Simulation summary

## GeSi$_{7}$ in R3m, no. 160, uniaxial strain ε = +3% along [0001]
PET-OMat-S (machine-learned potential) results
energy relative to the unstrained cell: 9.366 meV/atom
uniaxial stress, positive in tension: 4.826 GPa

## CuZn$_{4}$Ca in Cmmm, no. 65
PET-MAD-S 1.6 (machine-learned potential) results
volume: 16.5 Å³/atom

## Mg$_{2}$SSe in F$\bar{4}$3m, no. 216
PW91 results
formation energy: -1.37 eV/atom

## CrCdO$_{3}$ in Pnma, no. 62
r2SCAN results
net magnetic moment: 0.40 μB/atom

## In$_{3}$PAsSb in P3m1, no. 156
LDA results
remark: doubtful
elastic constant C44: 23.46 GPa
Poisson's ratio (Hill average): 0.314
Vickers hardness (empirical estimate): 3.631 GPa
longitudinal speed of sound in a polycrystal: 4.008 km/s
transverse speed of sound in a polycrystal: 2.086 km/s
elastic Debye temperature: 227.1 K

## wurtzite CdSe in P63mc, +1.6% biaxial strain in the (0001) plane, other dimensions held
PET-MAD-S 1.6 (machine-learned potential) results
energy relative to the unstrained cell: 4.884 meV/atom
mean in-plane stress, positive in tension: 1.634 GPa

## α-Cr, at a pressure of 3 GPa
LDA results
density of states within about 0.2 eV of the Fermi level: 0.683 states/eV per atom
mean Fermi velocity: 5.644 10⁵ m/s
Drude plasma energy (mean over directions): 7.793 eV
resistivity times mean free path, ρλ (mean over directions): 5.309 10⁻¹⁶ Ω m²

## RhFeSi in Pnma, no. 62
PBE results
formation energy: -0.49 eV/atom

## Al2TaNbO8 in Imm2
HSE06 results
computed band gap: 3.83 eV

## In3GaAl2N6 in P3m1, -0.75% uniaxial strain along [1-100]
PBEsol results
computed band gap: 0.31 eV

## SnHfZnMgO$_{6}$ in R3, no. 146
PET-MAD-S 1.6 (machine-learned potential) results
volume: 11.3 Å³/atom

## delafossite InAgO2 in R-3m
r2SCAN results
mean electron effective mass: 0.31 m_e